Simulation summary

We ran DFT (r2SCAN) on Ti-alloyed polar Pca2₁ Hf$_{0.5}$Zr$_{0.5}$O$_2$ with Ti on 6.25% of cation sites (+1% biaxial strain relative to the polar phase's (001) plane, lowest-energy orientation for this phase, one Hf$_{15}$Zr$_{15}$Ti$_2$O$_{64}$ SQS cell) (remark: not checked against measurements) and found that its energy relative to the polar Pca21 film is -4.6 meV per formula unit. When polar orthorhombic (Pca21) Hf0.5Zr0.5O2 with Ce on 6.25% of the cation sites (clamped to the polar phase's (111) plane at +1% biaxial strain, in its own lowest orientation, one quasi-random Hf15Zr15Ce2O64 cell) is calculated with HSE06 on r²SCAN+rVV10 geometries (remark: not checked against measurements), the energy relative to the polar Pca21 film is 0.0 meV per formula unit. When polar orthorhombic (Pca21) HfO2 (clamped to the polar phase's (111) plane at +3% biaxial strain, in its own lowest orientation) is calculated with r²SCAN+rVV10 (remark: not checked against measurements), the energy relative to the polar Pca21 film is 0.0 meV per formula unit. We ran r²SCAN+rVV10 on titanium-doped ZrO$_2$, antipolar orthorhombic phase (Pbca), dopant concentration 6.25% of cation sites (0% biaxial strain relative to the polar phase's (001) plane, lowest-energy orientation for this phase, one Zr$_{30}$Ti$_2$O$_{64}$ SQS cell) (remark: not checked against measurements) and found that its energy relative to the polar Pca21 film is -8.9 meV per formula unit. We ran HSE06 on r²SCAN+rVV10 geometries on Ti-alloyed polar Pca2₁ HfO$_2$ with Ti on 6.25% of cation sites (-2% biaxial strain relative to the polar phase's (001) plane, lowest-energy orientation for this phase, one Hf$_{30}$Ti$_2$O$_{64}$ SQS cell) (remark: not checked against measurements) and found that its energy relative to the polar Pca21 film is -32.4 meV per formula unit. We ran HSE06 on r²SCAN+rVV10 geometries on tetragonal (P42/nmc) Hf0.5Zr0.5O2 with Al on 6.25% of the cation sites and compensating vacancies on 1.56% of the O sites (clamped to the polar phase's (001) plane at -1% biaxial strain, in its own lowest orientation, one quasi-random Hf15Zr15Al2O63 cell) (remark: the same calculation in r2SCAN+rVV10 missed its lab check) and found that its energy relative to the polar Pca21 film is 14.4 meV per formula unit. We ran r²SCAN+rVV10 on silicon-doped ZrO$_2$, antipolar orthorhombic phase (Pbca), dopant concentration 6.25% of cation sites (-1% biaxial strain relative to the polar phase's (001) plane, lowest-energy orientation for this phase, one Zr$_{30}$Si$_2$O$_{64}$ SQS cell) (remark: not checked against measurements) and found that its energy relative to the polar Pca21 film is 16.8 meV per formula unit. When cerium-doped ZrO$_2$, monoclinic P21/c polymorph, 6.25% cation-site doping (+2% biaxial strain relative to the polar phase's (111) plane, lowest-energy orientation for this phase, one Zr$_{30}$Ce$_2$O$_{64}$ SQS cell) is calculated with r²SCAN+rVV10 (remark: not checked against measurements), the energy relative to the polar Pca21 film is -5.4 meV per formula unit. We ran r²SCAN+rVV10 on Pca2₁ Hf$_{0.5}$Zr$_{0.5}$O$_2$ with 6.25% La on cation sites, compensated by vacancies on 1.56% of O sites (0% biaxial strain relative to the polar phase's (111) plane, lowest-energy orientation for this phase, one Hf$_{15}$Zr$_{15}$La$_2$O$_{63}$ SQS cell) (remark: not checked against measurements) and found that its energy relative to the polar Pca21 film is 0.0 meV per formula unit. When antipolar orthorhombic Pbca ZrO$_2$ with a magnesium cation fraction of 3.12% and a compensating oxygen-vacancy concentration of 1.56% of O sites (+3% biaxial strain relative to the polar phase's (001) plane, lowest-energy orientation for this phase, one Zr$_{31}$MgO$_{63}$ SQS cell) is calculated with r²SCAN+rVV10 (remark: not checked against measurements), the energy relative to the polar Pca21 film is -23.5 meV per formula unit. When polar orthorhombic (Pca21) ZrO$_2$ (film constrained in plane to the (001) net of the polar phase, biaxially strained by 0%, in its own energetically favored orientation) is calculated with DFT (PBEsol) (remark: not checked against measurements), the energy relative to the polar Pca21 film is 0.0 meV per formula unit. When polar orthorhombic (Pca21) ZrO2 with Sr on 3.12% of the cation sites and compensating vacancies on 1.56% of the O sites (clamped to the polar phase's (111) plane at +1% biaxial strain, in its own lowest orientation, one quasi-random Zr31SrO63 cell) is calculated with DFT (r2SCAN) (remark: not checked against measurements), the energy relative to the polar Pca21 film is 0.0 meV per formula unit.